Simulation summary

Compound, Symmetry, Functional, Result, expt.
Li3B5O8(OH)2, "P41212, no. 92", r2SCAN meta-GGA, effective mass of conduction electrons within the a–b plane 0.64 m_e; m_e* along c 0.70 m_e, -
Ag3Rh2NpS6, "C2/m, no. 12", r2SCAN meta-GGA, m_e* at 5° from [101] 0.49 m_e; b-axis electron effective mass 0.68 m_e; electron effective mass along [10−1] 1.3 m_e, -
KRhO2, "P63/mmc, no. 194", r2SCAN meta-GGA, effective mass of conduction electrons within the a–b plane 1.4 m_e; m_e* along c 2.1 m_e, -
Hg2ReO5(OH), "Cm, no. 8", r²SCAN+rVV10, b-axis electron effective mass 0.56 m_e; effective mass of electrons at an angle of 5° to the crystallographic c axis 0.67 m_e; conduction-band effective mass 5° off the bc-plane normal 0.84 m_e, -
AgC2O2, "P21/c, no. 14", r²SCAN+rVV10, m_e* at 24° from [101] 0.50 m_e; m_e* at 34° from [10−1] 0.61 m_e; b-axis electron effective mass 0.69 m_e, -
YWO4, Cmmm, r²SCAN+U, electron mass parallel to the a-axis 0.70 m_e; m_e* along c 1.3 m_e, -
FeScTeO6, "P42nm, no. 102", r²SCAN+U, effective mass of conduction electrons within the a–b plane 17 m_e; m_e* along c 1.6 m_e, -
Ca2Mn(BO3)2, "C2/m, no. 12", r²SCAN+U, effective mass of electrons at an angle of 11° to the crystallographic c axis 0.61 m_e; conduction-band effective mass 11° off the bc-plane normal 0.91 m_e; b-axis electron effective mass 1.1 m_e, -
Rb3Tl2I5, "C2/m, no. 12", r²SCAN+rVV10, b-axis electron effective mass 0.31 m_e; effective electron mass at 2° to the a direction 1.0 m_e; effective mass of electrons at an angle of 2° to the normal of the ab plane 29 m_e, -
tavorite-type LiCr(PO4)F, -, r²SCAN+U, m_e* along c 1.0 m_e; conduction-band effective mass 21° off the bc-plane normal 22 m_e, -
Ba2LaSbO6, "R-3, no. 148", r2SCAN meta-GGA, effective mass of conduction electrons within the a–b plane 0.72 m_e; m_e* along c 0.75 m_e, -
Fr3RbSe2, "P-4m2, no. 115", r²SCAN+rVV10, effective mass of conduction electrons within the a–b plane 0.29 m_e; m_e* along c 0.30 m_e, -
K2AcBiTe4, "P2/m, no. 10", r²SCAN+rVV10, b-axis electron effective mass 0.15 m_e; conduction-band effective mass 4° off the bc-plane normal 0.51 m_e; effective mass of electrons at an angle of 4° to the crystallographic c axis 0.67 m_e, -
Ca3PuN4, "P2/c, no. 13", r2SCAN meta-GGA, m_e* along c 4.6 m_e, -
NaPbMnCl6, "C2, no. 5", r²SCAN+U+rVV10, m_e* at 9° from [101] 1.1 m_e; b-axis electron effective mass 5.5 m_e; m_e* at 3° from [10−1] 7.1 m_e, -
HfH2Te, "R3m, no. 160", r2SCAN meta-GGA, effective mass of conduction electrons within the a–b plane 0.31 m_e; m_e* along c 0.33 m_e, -
RaCaMgP2, "Cmc21, no. 36", r²SCAN+rVV10, electron mass parallel to the a-axis 0.20 m_e; m_e* along c 0.67 m_e; b-axis electron effective mass 0.92 m_e, -
Na4LaNp3Se8, "R-3m, no. 166", r²SCAN+rVV10, effective mass of conduction electrons within the a–b plane 0.45 m_e; m_e* along c 0.74 m_e, -
K3Ca2UO6, C2/m, r²SCAN+U, m_e* at 8° from [10−1] 7.2 m_e; m_e* at 3° from [101] 9.0 m_e; b-axis electron effective mass 10 m_e, -
monoclinic Gd2O3, "C2/m, no. 12", r2SCAN meta-GGA, b-axis electron effective mass 1.1 m_e; effective mass of electrons at an angle of 6° to the crystallographic c axis 1.1 m_e; conduction-band effective mass 6° off the bc-plane normal 5.2 m_e, -
YbO(OH), "Pnma, no. 62", r2SCAN meta-GGA, m_e* along c 25 m_e; b-axis electron effective mass 29 m_e; electron mass parallel to the a-axis 30 m_e, -
Nb2O5, "P21/m, no. 11", r²SCAN+rVV10, b-axis electron effective mass 0.75 m_e; electron mass parallel to the a-axis 0.84 m_e; m_e* along c 24 m_e, Nb2O5 (phase not stated): electron mass = 3 m_e (density-of-states)
stannite Cu2ZnSiS4, -, r2SCAN meta-GGA, effective mass of conduction electrons within the a–b plane 0.24 m_e; m_e* along c 0.32 m_e, -
C5H10N2O7P2, "P-1, no. 2", r²SCAN+rVV10, m_e* at 6° from [111] 7.8 m_e; m_e* at 10° from [1−10] 15 m_e; m_e* at 18° from [11−1] 39 m_e, -